optB88-vdW//rev-vdW-DF2 predicts that *CH₃NC(CH)O → *CH₃NC(C)O + *H over Ru(10-11) (remark: the same calculation in rev-vdW-DF2 missed its lab check) has a reaction barrier measured from the adsorbed reactant of 0.68 eV.
optB88-vdW//rev-vdW-DF2 predicts that *CH₂N → *HCN + *H over Mo(110) (remark: the same calculation in rev-vdW-DF2 missed its lab check) has a reaction barrier measured from the adsorbed reactant of 0.48 eV.